First-principles data

With r²SCAN, we obtain for monoclinic MnTi<sub>2</sub>S<sub>4</sub> (No. 12) a bulk over shear modulus of 1.49, a longitudinal sound speed of 5.96 km/s, a transverse sound speed of 3.55 km/s, a mean sound speed of 3.93 km/s, a Debye temperature of 449 K and a minimum lattice thermal conductivity of 1.1 W/(m K).